Simulation summary

Within ωB97X-D3(BJ), the transition state of the gas-phase ligand exchange Ga(CH3)3 + Si(CH3)3(N(CH3)2) → Ga(N(CH3)2)(CH3)2 + Si(CH3)4 (singlet path) is found to have an abs(ν_imag) of 222 1/cm, a length of the extra gallium-silicon bond connecting the two reaction partners of 2.82 angstrom, a Mayer bond order of the additional Ga–Si bond between the two reactants of 0.13 and a Hirshfeld fragment charge (first reactant) of 0.02 e.